free pair of neutral krypton and cesium atoms, lowest electronic state found, positive when Cs carries the partial positive charge | scalar-relativistic r²SCAN | dipole at 0.3 Å internuclear separation: -3.42 D | dipole at 0.35 Å internuclear separation: -3.77 D | dipole at 0.4 Å internuclear separation: -2.80 D | dipole at 0.45 Å internuclear separation: 0.23 D | dipole at 0.5 Å internuclear separation: -0.40 D | dipole at 0.6 Å internuclear separation: -1.00 D
reaction AlH2(Me-amd)* → AlH(Me-amd)* + H* on Al/Ni-terminated NiAl(110), Me-amd: N,N'-dimethylacetamidinate | RPBE//rev-vdW-DF2 (remark: this method puts whole depositions too far uphill) | reaction energy for separately adsorbed reactants and products: -0.15 eV
gas-phase reaction SiCl3(CH2CH2CH3) + Si(NH2)4 → SiCl2(NH2)(CH2CH2CH3) + SiCl(NH2)3, second reactant: a molecular model of an amino group; surface modeled: silicon nitride | CCSD(T)//ωB97X-D3(BJ) (remark: not checked against measurements) | enthalpy of reaction at 298 K: -13.0 kJ mol⁻¹
diamond cubic elemental silicon, cobalt–carbon complex (Co_i–C_Si), charge 0, spin 1/2, about C2v symmetry, nucleus: Si with 1 C at 1.99 Å, 1 Co at 2.37 Å and 3 Si at 2.44 to 2.46 Å, 2.37 Å from the atom with the most spin, mean of 2 alike | DD-PBE0 on HSE06 geometries (remark: the isotropic part lacks core polarization) | isotropic ²⁹Si hyperfine parameter A_iso: 3.57 MHz | anisotropic HF interaction constant b for ²⁹Si (defined by A∥ = a + 2b): -5.31 MHz
interstitial O2 in an amorphous In–Ga–Zn oxide with atomic ratio In:Ga:Zn = 1:4:1, at a site beside a void where it rests at charge 0 as a triplet O2 molecule, with O bonded to Zn at 2.37 Å, and O bonded to Zn at 2.50 Å | HISS (remark: a learned potential made the glass; not checked against measurements, and a related check on crystals missed; one site in one model) | defect correlation energy U_eff: 0.74 eV
reaction Mo(N(CH3)2)* → Mo* + N(CH3)2* on Si-terminated hexagonal MoSi2(10-11) | optB88-vdW//rev-vdW-DF2 (remark: this method puts whole depositions too far uphill) | reaction energy for separately adsorbed reactants and products: 0.43 eV
a-In-Ga-O (cation ratio In:Ga = 1:2), nearest metal to an H on metal at interstitial H (charge -1) | LAK ΔSCF on r²SCAN geometries (remark: not checked against measurements; a learned potential made the glass; some sites include a lasting rearrangement of the glass; most sites probably have a lower form) | intersite spread in the chemical shift of the Ga 2p photoelectron binding energy (1σ, restricted to the 4 sites where that atom is Ga): 0.29 eV | intersite spread in the chemical shift of the In 3d photoelectron binding energy (1σ, restricted to the 4 sites where that atom is In): 0.46 eV
gas-phase dissociation PH2(iPr)⁺ → PH(iPr) + H⁺ | ωB97M-V//ωB97X-D3(BJ) (remark: not checked against measurements) | D(0 K): 8.22 eV
amorphous In-Ga-Zn-O (In:Ga:Zn = 2:2:1), O atom (of a hydroxyl; neighbours Zn at 1.99 Å (which has 4 O), In at 2.17 Å (5 O), In at 2.59 Å (6 O); H at 1.010 Å; 1.01 Å from the defect) at interstitial H (charge +1; as a hydroxyl; nearest metals Zn at 2.4 Å, In at 2.6 Å, In at 2.7 Å, Zn at 2.8 Å and Ga at 2.9 Å) | DFT-r2SCAN (remark: not checked against measurements; a learned potential made the glass; without the cell's charged background, about 0.2 eV higher per unit of positive charge; with the core hole its sign may differ) | O 1s XPS binding energy shift (initial-state approximation) referenced to the mean of all O sites in the defect-free film: 0.44 eV | O 1s binding energy shift without final-state effects, relative to the same atom in the absence of the defect: 1.16 eV
LaAg3Al2 (space group P6/mmm), r2SCAN-optimized geometry | LAK + Boltzmann transport with a constant mean free path (remark: the same calculation in r2SCAN missed its lab check) | Hall carrier density at 295 K from the absolute value of the average Hall coefficient: 3.04 ×10²² cm⁻³ | μH/λ at 295 K (mean free path λ in nm): 1.41 cm²/(V s)
amorphous InGaZnO4 of low density (5.24 g/cm³), O atom (bonded to 1 In, 1 Ga and 1 Zn; to 1 In, 1 Ga and 2 Zn without the defect; 2.22 Å from the defect) at an O vacancy holding one H (charge +1; as H on metal; the missing O was bonded to 2 In and 1 Ga; nearest metals In at 2.0 Å, Ga at 2.0 Å, In at 2.1 Å, Ga at 3.0 Å and In at 3.5 Å) | DFT-r2SCAN (remark: not checked against measurements; a learned potential made the glass; without the cell's charged background, about 0.2 eV higher per unit of positive charge; with the core hole its sign may differ) | O 1s XPS binding energy shift (initial-state approximation) referenced to the mean of all O sites in the defect-free film: -0.18 eV | O 1s binding energy shift without final-state effects, relative to the same atom in the absence of the defect: -0.18 eV
amorphous Si3N4 with 4.3 NH2 and 4.3 NH per nm², carrying the product of N-H* + Ru(EtCp)2 → N-Ru(EtCp)* + EtCpH, H2 adsorbed, 1.16 nm² of surface per supercell | transition-state theory on rev-vdW-DF2//r²SCAN+rVV10 (remark: not checked against measurements; one patch of a glass that a learned potential made; the precursor's own reaction is doubtful; the slab has a lower form) | log10 of the rate constant for non-dissociative desorption in s⁻¹ at 150 °C: 12.9 | log10 of the rate constant for non-dissociative desorption in s⁻¹ at 250 °C: 12.9 | log10 of the rate constant for non-dissociative desorption in s⁻¹ at 350 °C: 12.9 | log10 of the rate constant for non-dissociative desorption in s⁻¹ at 450 °C: 12.8
SrTiO3 perovskite (2 La_Sr + 1 Sr vacancy per 8 f.u.), most stable configuration found, fully relaxed, P-4m2 symmetry, pseudocubic a ≤ b ≤ c | PBEsol on r²SCAN+rVV10 geometries (remark: this method missed its lab check) | a-axis high-frequency permittivity ε∞: 6.34 | high-frequency dielectric constant along b: 6.34 | optical-frequency dielectric constant for E ∥ c: 6.39
monoclinic zirconium(IV) oxide (space group P21/c), substitutional silicon impurity at the zirconium site (Si_Zr), total spin moment of 1 μB in the +1 charge state and 0 μB in the 0 charge state, with a metastable structure in the 0 charge state | r²SCAN + one-dimensional multiphonon theory with HSE06 coupling (remark: it has rearranged away from the named sites; the host also self-traps holes; from an extrapolated curve; near or past the s-wave limit, so it only shows fast capture; such values missed their lab check badly, and real capture can be far faster) | direct multiphonon hole capture cross-section at 300 K, charge state 0: 3.4e-16 cm²
amorphous In-Ga-Zn-O (In:Ga:Zn = 3:1:2), O atom (bonded to 1 In and 2 Ga; 3.69 Å from the defect) at interstitial H (charge +1; as a hydroxyl; nearest metals Zn at 2.3 Å, Zn at 2.4 Å, In at 2.6 Å, In at 2.6 Å and In at 2.8 Å) | DFT-r2SCAN (remark: not checked against measurements; a learned potential made the glass; without the cell's charged background, about 0.2 eV higher per unit of positive charge; with the core hole its sign may differ) | O 1s XPS binding energy shift (initial-state approximation) referenced to the mean of all O sites in the defect-free film: 0.66 eV | O 1s binding energy shift without final-state effects, relative to the same atom in the absence of the defect: 0.11 eV
monoclinic hafnium(IV) oxide, substitutional arsenic impurity at the hafnium site (As_Hf), spin magnetic moments of 1 and 0 μB in charge states -4 and -5, respectively | HISS (remark: it has rearranged away from the named sites; one charge is never the lowest (negative U); an unsure charge correction; this method missed its lab check) | (4-/5-) defect level above the top of the valence band: 5.28 eV | (4-/5-) defect level below the bottom of the conduction band: 1.30 eV
AlN(10-10) (clean surface), surface Al atom (bonded to 4 N, and to Al of the adsorbate; 1.1 Å below the adsorbate-free surface's top heavy atom) beside reacted AlCl3 (split into AlCl2 (on Al and N) and Cl (on Al)), adsorbed at an areal density of 1.08/nm² | r²SCAN ΔSCF on r²SCAN+rVV10 geometries (remark: its lab check passed, but had no case like this; its calibration, in a metal, may not carry over; other products may be lower) | Al 2p3/2 core ionization energy (relative to the vacuum level of the surface with no adsorbate, calibrated using one experimental peak): 77.83 eV
Si-H bond oxidation by aqueous HO2⁻ (SiGeSn cluster model Si(SiH3)(SnH3)(OH)-H), 1 M etchant, +3 explicit H2O, multi-step oxidation | ωB97M-V/C-PCM//B3LYP-D4 (remark: this method missed its lab check; probably too high, as this functional overestimates saddles with a long O-O bond) | Gibbs energy of the second transition state relative to the separated reactants (H-O forms, Si-H breaks, O-O breaks and 2 H transfers, 25 °C): 58.3 kJ/mol
the gas-phase dissociative ionization e⁻ + MoO2Cl2(OH2) → MoO2Cl(OH2) + Cl⁺ + 2 e⁻ | r²SCAN-D4//ωB97X-D3(BJ) (remark: not checked against measurements) | 0 K thermochemical limit for the reaction: 16.79 eV
a-In-Ga-O (cation ratio In:Ga = 1:5), O atom (bonded to 1 In and 2 Ga; to 1 In and 3 Ga without the defect; 2.72 Å from the defect) at an O vacancy (charge +2; the missing O was bonded to 2 In and 2 Ga; nearest metals Ga at 2.0 Å, In at 2.4 Å, In at 3.0 Å, Ga at 3.1 Å and In at 3.3 Å) | DFT-r2SCAN (remark: not checked against measurements; a learned potential made the glass; includes a lasting rearrangement of the glass; without the cell's charged background, about 0.2 eV higher per unit of positive charge; with the core hole its sign may differ) | O 1s XPS binding energy shift (initial-state approximation) referenced to the mean of all O sites in the defect-free film: 0.20 eV | O 1s binding energy shift without final-state effects, relative to the same atom in the absence of the defect: 0.05 eV
wurtzite GaN (space group P63mc), Mn on Ga's site, charge -1, spin 5/2, about C3v symmetry, nucleus: N with 3 Ga at 1.90 to 1.91 Å and 1 Mn at 2.08 Å, 2.08 Å from the atom with the most spin | r²SCAN on HSE06 geometries | ¹⁴N quadrupole coupling constant e²qQ/h: -1.48 MHz | net unpaired spin inside the atomic Voronoi polyhedron: 0.075 electrons
perovskite LaLuO3, (001) film at +2% biaxial strain, space group P21/m | DFT-PBEsol (remark: not checked against measurements) | min. optical phonon freq. at Γ (20 atoms/cell, no NAC): 72 1/cm | highest Γ-point optical phonon frequency (20-atom cell, without LO-TO splitting): 629 1/cm
anatase (titanium(IV) oxide), missing titanium atom (v_Ti), charge -3, spin 1/2, about C2v symmetry, nucleus: O with 2 Ti at 1.98 Å, with the most spin | DFT-HSE06 (remark: this charge is never the stable one) | ¹⁷O isotropic hyperfine coupling constant: -46.2 MHz | electron–nuclear dipolar coupling constant T for ¹⁷O (A∥ = A_iso + 2T): -129 MHz | nuclear quadrupole coupling constant of ¹⁷O: -15.0 MHz | asymmetry parameter of the electric-field-gradient (EFG) tensor: 0.35 | net unpaired spin inside the atomic Voronoi polyhedron: 0.890 electrons | Ns↑ − Ns↓ in the atom's PAW sphere: 0.012 electrons
O DB with two Hf back bonds near the amorphous HfO2/monolayer WSe2 interface, d_int = 1.1 Å (in a-HfO2, from interface #1) | HSE06+D3(BJ) (remark: one site in one model; shallow levels aren't counted; a metastable neutral radical may be missing) | q (stable for all EF in the 1L-WSe2 gap): -1 e